compound  space group  case  functional  computed band gap [eV]
Zn2GaAl3O8  Cm  -1% uniaxial strain along [001]  HSE06@PBE  4.05
InN5Sc4  R-3m, no. 166  -  DFT (PBE)  0.43
Ni2GeO4 (nickel orthogermanate)  Fd-3m, no. 227  +1.5% biaxial strain in the (001) plane  mBJ  3.35
N2TiZr  P-6m2, no. 187  +1.5% biaxial strain in the (0001) plane  DFT (r2SCAN)  0.00